Computed values

dehydrated amorphous SiO₂ with 1.4 free OH groups per nm² and strained, exposed Si atoms, reaction Ge2H6 → GeH2(GeH3)* + H* (opening one of the surface's Si-O bonds), lateral cell area: 1.45 nm²; optB88-vdW//r2SCAN+rVV10 (remark: not checked against measurements; one patch of a glass that a learned potential made; the slab has a lower form); reaction energy (from the separated reactants to the adsorbed products) -1.15 eV
amorphous InGaZnO4 (cooled at 3 K/ps), O atom (bonded to 2 In and 1 Ga; 2.72 Å from the defect) at an O vacancy (charge 0; the missing O was bonded to 1 Ga and 2 Zn; nearest metals Ga at 1.4 Å, Zn at 1.8 Å, Zn at 1.9 Å, Ga at 2.9 Å and Ga at 3.0 Å); r2SCAN meta-GGA (remark: not checked against measurements; a learned potential made the glass; with the core hole its sign may differ); initial-state O 1s binding-energy shift (relative to its element's mean in the defect-free film) -0.12 eV; initial-state O 1s binding-energy shift (relative to the same atom without the defect) -0.10 eV